First-principles data

* Ta3NbN4O4 in Cm, -3% biaxial strain in the (100) plane, other dimensions held: GGA-PBE (remark: doubtful) effective mass of electrons 0.78 mₑ
* ScGaMgO4 in R3m: LAK effective mass of electrons 0.45 mₑ
* AlBN<sub>2</sub> in P3m1: GGA-PBEsol effective mass of electrons 0.91 mₑ
* cubic perovskite cesium germanium bromide, at 0.5 GPa: GGA-PBE effective mass of electrons 0.13 mₑ
* ZrHfBa<sub>2</sub>O<sub>6</sub> in Fm-3m, under biaxial strain of +1% in the (001) plane: r²SCAN effective mass of electrons 0.50 mₑ
* Ta<sub>2</sub>O<sub>5</sub> (tantalum pentoxide) in Cmmm, -0.8% [100] uniaxial strain: GLLB-SC (remark: doubtful) effective mass of electrons 0.54 mₑ
* Ge2Ga2O5 in P-3m1, at 0.5 GPa: LDA effective mass of electrons 0.96 mₑ
* thortveitite-type indium disilicate, under biaxial strain of +3% in the (100) plane: LDA effective mass of electrons 0.35 mₑ